First-principles data

| compound | symmetry | case | theory | result |
|---|---|---|---|---|
| V8Zn | I4/mmm | Cr substituting for V (next to 12 V and 2 Zn), 1 in 24 | DFT-LDA | density of states within about 0.4 eV of the Fermi level 1.262 states/eV per atom |
| WCoGe | P31m | Sb-on-Ge substitution (Sb_Ge) (9-fold site), substituted fraction x = 1/9 | optB88-vdW | density of states within about 0.4 eV of the Fermi level 1.032 states/eV per atom; spin polarisation near the Fermi level -12.35 %; net spin moment of the cell 7.093 μB; largest spin moment on one atom 0.624 μB |
| Pd3Ge | I4/mcm | neutral missing Pd atom (v_Pd) (12-fold site), calculated in a cell of 32 atoms | MS0 | density of states within about 0.4 eV of the Fermi level 0.355 states/eV per atom |
| NbWS4 | P1 | - | HSE12s | density of states within about 0.4 eV of the Fermi level 0.341 states/eV per atom |
| Ta2WMo5 | Fmmm | - | r2SCAN+D3(BJ)-ATM+SOC | density of states within about 0.4 eV of the Fermi level 0.459 states/eV per atom |
| Ti5Ge3 | P63/mcm | Ta-on-Ge substitution (Ta_Ge), substituted fraction x = 1/12 | DFT (PBEsol) | density of states within about 0.4 eV of the Fermi level 0.824 states/eV per atom |
| CrPd2Au | P4/mmm | - | r2SCAN+rVV10 | density of states within about 0.4 eV of the Fermi level 0.849 states/eV per atom; spin polarisation near the Fermi level 59.07 %; largest spin moment on one atom 3.600 μB |
| ordered Sn0.5Ge0.5 | R3m | neutral missing Sn atom (v_Sn) (site 5 of 7), calculated in a cell of 42 atoms | DFT (PBEsol) | density of states within about 0.4 eV of the Fermi level 0.237 states/eV per atom |
| 1T-VS2 | P-3m1 | - | rVV10 | density of states within about 0.4 eV of the Fermi level 0.622 states/eV per atom; spin polarisation near the Fermi level 10.94 %; largest spin moment on one atom 0.566 μB |
| ordered NbW0.5Mo0.5 | P4/mmm | neutral missing Mo atom (v_Mo), calculated in a cell of 32 atoms | HSE06 hybrid DFT | density of states within about 0.4 eV of the Fermi level 0.620 states/eV per atom |
| Rh5Te8 | P-3m1 | Cl substituting for Te (3-fold site), 1 in 16 | HLE17 | density of states within about 0.4 eV of the Fermi level 0.550 states/eV per atom |
| NiCuSn2 | Pmma | neutral Cu vacancy, 32-atom cell | BLYP | density of states within about 0.4 eV of the Fermi level 0.486 states/eV per atom |
| MgAuSb | I-4m2 | -2% biaxial strain in the (001) plane | MVS | density of states within about 0.4 eV of the Fermi level 0.094 states/eV per atom |
| full-Heusler FeCo2Ga | - | - | r2SCAN meta-GGA | density of states within about 0.4 eV of the Fermi level 0.464 states/eV per atom; spin polarisation near the Fermi level -21.50 %; largest spin moment on one atom 2.962 μB |
| TiRh3In2 | Cmmm | - | r2SCAN+rVV10 | density of states within about 0.4 eV of the Fermi level 0.462 states/eV per atom |
| B1 InSe | - | - | WC | density of states within about 0.4 eV of the Fermi level 0.433 states/eV per atom |
| CsCl-type RhIn | Pm-3m | Bi-on-In substitution (Bi_In), substituted fraction x = 1/16 | WC | density of states within about 0.4 eV of the Fermi level 0.590 states/eV per atom |
| Sr2Mg3GaSn4 | P-4m2 | - | MGGAC | density of states within about 0.4 eV of the Fermi level 0.198 states/eV per atom |
| CaNi4AsP2 | P4/mmm | Sb-on-P substitution (Sb_P), substituted fraction x = 1/8 | DFT (PBEsol) | density of states within about 0.4 eV of the Fermi level 0.573 states/eV per atom |
| Hf2Ta2Te3SSe4 | Cm | - | r2SCAN+D3(BJ) | density of states within about 0.4 eV of the Fermi level 0.393 states/eV per atom; energy of mixing from HfTaS2Se2 and HfTaTe2Se2 in the P2/m structure 4.300 meV/atom |
| Sc5ZrSb6 | C2/m | - | r2SCAN meta-GGA | density of states within about 0.4 eV of the Fermi level 0.290 states/eV per atom |
| Sr2Rh5Zn5 | Pmmm | Ca-on-Sr substitution (Ca_Sr) (next to 12 Rh and 6 Zn), substituted fraction x = 1/4 | HSE06 hybrid DFT | density of states within about 0.4 eV of the Fermi level 0.351 states/eV per atom |
| Y6SiAs2Se3 | C2/m | neutral Se vacancy (site 2 of 2), 36-atom cell | mTASK | density of states within about 0.4 eV of the Fermi level 0.263 states/eV per atom |
| RuCo2Cu | P4/mmm | - | r2SCAN meta-GGA | density of states within about 0.4 eV of the Fermi level 0.530 states/eV per atom; spin polarisation near the Fermi level -22.48 %; largest spin moment on one atom 2.138 μB |